Simulation summary

α-quartz SiO2 (space group P3121) by DFT (PBEsol) => static permittivity 4.6; vs experiment: static permittivity 4.5 (quartz, at 1.8 GHz)
GeSi3O8 (space group C2), uniaxially strained by -1.5% along [010] by RPBE => mean electron mass 0.66 m_e
SnCd2F6 (space group Cmmm) by r2SCAN0 => calculated band gap 4.44 eV
Hg3SSe2 (space group I-4m2) by DFT (r2SCAN) => elastic constant C44 20.35 GPa, Poisson's ratio (Hill average) 0.382, longitudinal speed of sound in a polycrystal 3.027 km/s, transverse speed of sound in a polycrystal 1.324 km/s, elastic Debye temperature 145.6 K
Pb5Sn5S6Te4 (space group Cm), (100) in-plane biaxial strain of -2.4% by DFT (PBEsol) => lattice constant a 30.87 Å, lattice constant b 4.170 Å, lattice constant c 8.428 Å, density 7.204 g/cm³, mean distance to the nearest neighbour 2.857 Å, shortest distance from Te to its first shell of neighbours 2.982 Å
AlNbO4 (space group P-4m2) by DFT (PBE) => energy of formation -2.62 eV/atom
Ba2RuTaO6 (space group Fm-3m) by DFT (r2SCAN) => density of states within about 0.2 eV of the Fermi level 0.343 states/eV per atom, spin polarisation near the Fermi level -99.88 %, largest spin moment on one atom 0.768 μB
Ni2PClBr2, sheet, -1.5% uniaxial strain in its plane, at right angles to a shortest lattice vector by RPBE (remark: doubtful) => energy relative to the unstrained cell 1.114 meV/atom
PbH2 (space group Pnma) by DFT-LDA => calculated band gap 0.68 eV
LaYAl2O6 (space group R32), uniaxially strained by -1.6% along [0001] by MACE-MPA-0+D3(BJ) (machine-learned potential) => volume 10.5 Å³/atom
HfCoIr2Si4 (space group Pm), (001) in-plane biaxial strain of +3% by DFT (PBE) => density of states within about 0.2 eV of the Fermi level 0.336 states/eV per atom
CoFe2Ni (space group Pmm2) by MACE-MPA-0 (machine-learned potential) => volume 11.5 Å³/atom